DFT results

- Hf2PbSiO8 in #6: PBE0 calculated minimum direct band gap 3.745 eV
- WMo3O12 in Pm: HSE06@PBE calculated minimum direct band gap 3.938 eV
- SnHfS4 in #164, external pressure of 0.5 GPa: GW (G₀W₀@LDA) calculated minimum direct band gap 2.505 eV
- ZnThSe3 in #63: r2SCAN meta-GGA calculated minimum direct band gap 1.210 eV
- CdFeCs2Ge6N6 in #225: TPSS calculated minimum direct band gap 1.773 eV
- B4N3As in #25, +0.5% equibiaxial strain in (100): GFN1-xTB (tight binding) calculated minimum direct band gap 2.228 eV
- indium(II) sulfide, sheet, in-plane uniaxial ε = -0.75%, ⊥ shortest lattice translation: HSE06@PBE calculated minimum direct band gap 2.542 eV
- SnGeSe2 in #31: GW (G₀W₀@PBE) calculated minimum direct band gap 1.096 eV